At the LDA+SOC level, the (0001) hcp Sn surface (5.3 Å thick film) shows a work function of 4.35 eV. When Sn (I41/amd) is measured, the work function is 4.43 eV (contact potential difference).
According to hybrid DFT (HSE06), the (11-20) SnInSb surface (#186) (4.2 Å thick film) has a work function of 4.28 eV.
At the DFT (PBEsol) level, the (100) surface of MnPd2Ga (I4/mmm) (5.9 Å film) shows a work function of 4.41 eV.
According to DFT (PBEsol), the (110) In5Pt surface (#140) (7.0 Å thick film) has a work function of 4.09 eV.
At the DFT (r2SCAN) level, the (100) MnW2Ti surface (#129) (8.6 Å thick film) (remark: doubtful: a missing or small moment may come from starting with too little spin, or none) shows a work function of 4.70 eV.
At the DFT (PBEsol) level, a (110) film of TaNiGa (about 12 Å thick, with Al for the outermost Ga) shows a work function of 4.43 eV.
According to DFT (r2SCAN), a (001) film of BaSnBi2 (about 9 Å thick (on the ordered crystal's own axes), with P for the outermost Bi) (remark: doubtful: the cells may differ in a second way, such as a distortion that only some of them made, so their differences needn't come from the stated change) has a work function of 3.78 eV.
According to r2SCAN+SOC, the (100) Pd8SbSe2 surface (#12) (20.9 Å thick film) has a work function of 4.76 eV.